Calculated properties

According to MACE-MPA-0 (machine-learned potential), Hf3TiIr4 in Imm2 (-1.5% biaxial strain in the (100) plane, other dimensions held) (remark: without LO-TO splitting) has an ω_max(Γ) of 237 cm⁻¹.